Within DFT-HSE06, ordered Sn0.1875Ge0.75Si0.0625 [P3m1, #156] is found to have a calculated gap between filled and empty levels of 0.071 eV.